| Crystal | Case | Method | Remark | Overall ΔE‡ (no ZPE correction) [eV] |
|---|---|---|---|---|
| out-diffusion of N toward the Si/Ti-terminated C54 TiSi2(131) surface | axes a < b < c, the most weakly bound atom of an adsorbed layer of 9.5 N atoms/nm² (7 per cell), with the others left on the surface, from its most stable site up to 2.15 Å deep to that on the surface | BEEF-vdW on rescaled rev-vdW-DF2 geometries | not checked against measurements; the layer reconstructs the surface, and other reconstructions may be lower; a lower route may have been missed | 2.09 |